Computed values

Crystal; Method; Remark; Result
tetragonal SrHBr(001)/cubic Si(110) junction, coincidence cell 2; r²SCAN+rVV10; -; "work of separation per unit area 0.199 J/m²; minimum atom–atom distance between film and substrate 3.39 Å; interface dipole -0.162 eV"
Pnnm CuSe2(101) on Pm-3m TmIn3(100); r²SCAN+rVV10; -; "work of separation per unit area 2.53 J/m²; minimum atom–atom distance between film and substrate 2.61 Å; V_CPD 1.71 eV"
body-centered cubic Mo(100)/β-SiB3(100) junction; r²SCAN+rVV10; this method failed a lab check: work of separation; work of separation per unit area 4.96 J/m²
cubic PbS(100)/orthorhombic BaZnOS(010) junction; r²SCAN+rVV10; -; "work of separation per unit area 0.386 J/m²; minimum atom–atom distance between film and substrate 2.91 Å; interface dipole -0.506 eV"